Calculations on the reaction Ru(PhEt)(Et-chd) → Ru(PhEt)* + Et-chd (Ru(PhEt)(Et-chd) = (1-ethyl-1,4-cyclohexadiene)(ethylbenzene)ruthenium) at a full inhibitor layer of (dimethylamino)trimethylsilane (bound by SiMe3(NMe2) + H* → SiC3H9* + C2H7N; 2.8 per nm²) on amorphous SiO2 with 4.1×10¹⁴ OH/cm² (supercell area 1.45 nm², p_gas = 10 Pa) with transition-state theory on r²SCAN+rVV10 (remark: not checked against measurements; a higher saddle may lie on the way; from a constrained structure, not a true saddle; one patch of a glass that a learned potential made; the constraint may raise the top; the slab has a lower form; the true top may be higher; with estimated vibrations) yield a log10 of the reaction probability at 250 °C of -38.3.
With r²SCAN+rVV10, we obtain for bis(cyclopentadienyl)dimethylhafnium adsorbed on a full inhibitor layer of aniline (bound by aniline → C6H6N* + ½ H2; 1.9 per nm²), less one molecule per cell, on bare ruthenium(0001) (1.57 nm² surface unit cell) a closest approach of the molecule's C to any surface Ru atom of 2.19 Å, a Δz of the precursor's Hf from the undisturbed layer's top heavy atom, positive above it of 2.2 Å and a Q_Bader(adsorbate) of -0.31 e.
With ωB97M-V//r²SCAN+rVV10, we obtain for trichloro(cyclopentadienyl)hafnium adsorbed on a full inhibitor layer of butanethiol (bound by BuSH + OH* → C4H9S* + H2O; 3.3 per nm²), less one molecule per cell, on amorphous HfO2 with 6.7 OH per nm² (1.19 nm² cell) (remark: not checked against measurements; one patch of a glass that a learned potential made) a non-dissociative adsorption energy (negative if bound) of -1.65 eV.
Calculations on the reaction C8H18O3P* + H2 → OctPO3H2 + H* at a full inhibitor layer of octylphosphonic acid (bound by OctPO3H2 → PC8H18O3* + ½ H2; 5.0 per nm²) on bare TiN(100) (1.78 nm² cell) with r²SCAN+rVV10 (remark: this method missed its lab check on layers' densities and losses; the saddle may be that of another motion) yield a surface reaction barrier starting from the adsorbed state of 1.65 eV and a ΔE_TS (vs. separated reactants) of 1.41 eV.
With transition-state theory on r²SCAN+rVV10, we obtain for the reaction [C4H9S]* + AlCl3 → Cl* + [C4H9S]AlCl2* at a full inhibitor layer of butanethiol (bound by BuSH → C4H9S* + ½ H2; 6.1 per nm²) on bare tungsten(110) (supercell area 1.48 nm², p_gas = 10 Pa) (remark: not checked against measurements; from a constrained structure, not a true saddle; other bonds change too; the top may be a constrained point on the way into the layer; with estimated vibrations) a log10 of the site-normalised net rate (s⁻¹) at 150 °C, parallel reactions not considered of -29.8, a log10 of the site-normalised net rate (s⁻¹) at 250 °C, parallel reactions not considered of -24.0 and a log10 of the site-normalised net rate (s⁻¹) at 350 °C, parallel reactions not considered of -20.0.
Calculations on the reaction Ru(tmm)(CO)3 → Ru(tmm)(CO)2* + CO* (Ru(tmm)(CO)3 = tricarbonyl(trimethylenemethane)ruthenium) at a full inhibitor layer of butanethiol (bound by BuSH → C4H9S* + ½ H2; 5.9 per nm²), less one molecule per cell, on bare Cu(100) (1.01 nm² cell, gas at 10 Pa) with transition-state theory on r²SCAN+rVV10 (remark: not checked against measurements; a product has no bond to the surface, and might desorb; the reference layer relaxed to a lower form; with estimated vibrations) yield a log k_b (base 10, backward reaction, s⁻¹) at 250 °C of 11.7.